Compound & Space group & System & Method & Remark & Shortest Hg–neighbor distance in the first coordination shell [angstrom] & Maximum first-shell bond length around mercury [angstrom] \\
\hline
Zn$_4$Hg$_4$S$_5$Se$_3$ & Cm & - & PBEsol & - & 2.523 & 2.644 \\
HgAg$_2$SiO$_4$ & Pc & - & PBEsol & - & 2.250 & 2.354 \\
HgPBr & Cm & - & PBE+D3(BJ) & - & 2.545 & 2.552 \\
beta-Hg2MoO4 & P21/c & - & r2SCAN+D3(BJ) & - & 2.174 & 2.213 \\
NaAgHgO2 & I4mm & at 5 GPa & PBEsol & doubtful & 1.994 & 2.045 \\
Zn$_3$HgCdTe$_5$ & Cm & - & PBEsol & - & 2.802 & 2.810 \\
Mo4HgPb & C2/m & - & PBEsol & - & 2.908 & 3.317 \\
Hg$_3$Cd$_5$Te$_8$ & Pm & - & LDA & - & 2.786 & 2.800 \\
Zn$_2$HgCdS$_4$ & Cm & - & PBEsol & - & 2.509 & 2.517 \\